Ta3WS6 [R3, no. 146], +2.4% uniaxial strain along [11-20], other dimensions held by MS-PBEl → calculated electronic band gap 0.00 eV
PtNi2 [P-3m1, no. 164] by LDA (VWN) → calculated electronic band gap 0.00 eV
Sr2ScAgO6 [Fm-3m, no. 225] by QSGW → calculated electronic band gap 2.55 eV
Mn7CuO8 [P4/mmm, no. 123] by LDA (remark: not the ground state) → calculated electronic band gap 0.00 eV
Y4GaAlN6 [C2/m, no. 12], on the lattice of Y4GaScN6 by mBEEF → calculated electronic band gap 1.48 eV
La9Co2NiBi3 [P-3m1], +2.4% uniaxial strain along [1-100], other dimensions held by r²SCAN → calculated electronic band gap 0.00 eV
Sn4GeSiC2 [Pm, no. 6], at 4 GPa by HSE06 → calculated electronic band gap 0.00 eV
NbCo2B4 [Immm, no. 71], on the lattice of CrCo2B4 by HISS → calculated electronic band gap 0.00 eV